Computed values

Formula & Functional & Shear modulus [GPa] & Young's modulus [GPa] \\
\hline
langasite-type Ba3Ga3TaSi2O14 & r²SCAN & 49 & 126 \\